DFT results

crystal, symmetry, system, functional, remark, result
Cu2Ni2RhCo, "P3m1, trigonal", superlattice with 1/1 periodicity, DFT (PBE), -, magnetization M 0.54 μB/atom
SbGaSe2S, -, "two-dimensional structure, bilayer, 0° twist, Se atop Se", r2SCAN+rVV10, doubtful, EA 4.80 eV
PbSnSi4Ge6, "Pmm2, orthorhombic", superlattice with 1/1 periodicity, DFT (LDA), -, G_H 50.40 GPa; E_VRH 122.7 GPa; ν_H 0.218; polycrystalline longitudinal sound velocity 5.128 km s⁻¹; S-wave velocity of the polycrystalline material 3.080 km s⁻¹; Debye temperature (elastic) 357.9 K
NbTaTiHfN4, "P2, monoclinic", superlattice with 2/2 periodicity, DFT (PBE), -, electronic DOS in a window of about ±0.4 eV centered on the Fermi energy 0.418 states/eV per atom